Simulation summary

When an interstitial Fe atom (Fe_i) in wurtzite gallium nitride (P6_3mc, No. 186) (charge state +1, total spin 3/2, approximate point group C3v) is calculated with r2SCAN on HSE06 geometries, the net unpaired spin on all iron atoms combined is 2.72 electrons, the net unpaired spin on all gallium atoms combined is 0.03 electrons and the net unpaired spin on all nitrogen atoms combined is 0.25 electrons.
We ran r2SCAN on HSE06 geometries on a Fe-for-Ti substitution (Fe_Ti) in anatase titanium dioxide (I4_1/amd, No. 141) (spin-3/2 center with net charge +1 and nearly D2d geometry) (remark: a lower, rearranged state exists) and found that its net unpaired spin on all iron atoms combined is 2.54 electrons, its net unpaired spin on all oxygen atoms combined is 0.42 electrons and its net unpaired spin on all titanium atoms combined is 0.04 electrons.